Mg2CuAlSe4 [I-42m, #121], (100) biaxial strain, ε = +1.5% / hybrid DFT (HSE06) / computed lowest direct bandgap: 2.680 eV / elastic strain energy: 2.019 meV/atom / ⟨σ_∥⟩ (tension positive): 0.883 GPa
Sc2InAl3N6 [P3m1, #156] / r²SCAN+rVV10 / computed lowest direct bandgap: 2.411 eV
MgCd4S2Se3 [Imm2], +3% biaxial strain in the (001) plane / hybrid DFT (HSE06) / computed lowest direct bandgap: 1.910 eV
GaBNP [Pmc2_1, #26] / GW (G0W0 from r²SCAN) / computed lowest direct bandgap: 1.637 eV
BaSrMgB2O6 [Cm, #8] / hybrid DFT (HSE06) / computed lowest direct bandgap: 6.361 eV
BaLaAuTe3 [Cmcm] / hybrid DFT (HSE06) / computed lowest direct bandgap: 1.722 eV
CdSe [R3m, #160] / hybrid DFT (HSE06) / computed lowest direct bandgap: 1.500 eV; vs experiment: CdSe (P63mc): band gap 1.7 eV (bulk)
Li2O [Fm-3m], +4.5% uniaxial strain along [111], other dimensions held / DFT (LDA) / computed lowest direct bandgap: 5.479 eV